[r2SCAN+SOC] CoRuSi3V (#160), Pd at the Ru position, substitution level 1/4: energy of substitution = 0.21 eV
[PBEsol] C15 Cr2Ta, Re at the Ta position, substitution level 1/8: energy of substitution = 0.72 eV
[PBEsol] 6H-silicon carbide, O at the C position (site 3 of 3), substitution level 1/24 (remark: doubtful: the cell, or its vacuum, may be too small for this result): energy of substitution = -0.69 eV
[PBEsol] ordered Pb2CdSe1.5Te1.5 (#8), In at the Pb position (site 2 of 4), substitution level 1/12: energy of substitution = 0.33 eV
[PBEsol] α-cristobalite germania, Ga at the Ge position, substitution level 1/8: energy of substitution = 2.22 eV
[rVV10] PtPbBi6I12 (R-3), Br substituting for I (3-fold site), 1 in 24: energy of substitution = -0.20 eV
[OFR2] Al5FeSc (#123), Mo at the Fe position, substitution level 1/4: energy of substitution = 1.59 eV
[GAM] Ba2Ga4Pt5 (#69), Al at the Ga position, substitution level 1/12 (remark: doubtful: it includes the strain energy of another functional's geometry): energy of substitution = 0.48 eV
[PBEsol] F6HfMn (#225), Y at the Hf position, substitution level 1/4: energy of substitution = -0.08 eV
[MACE-MPA-0 (machine-learned potential)] CLa2MgMn (#123), N at the C position, substitution level 1/6: energy of substitution = -2.03 eV
[MACE-MPA-0 (machine-learned potential)] Ir6RhTi (#225), Au at the Rh position, substitution level 1/4: energy of substitution = 1.66 eV
[r2SCAN+rVV10] Hf4InSn (#124), Ta at the Hf position, substitution level 1/16 (remark: doubtful: it includes the strain energy of another functional's geometry): energy of substitution = 0.66 eV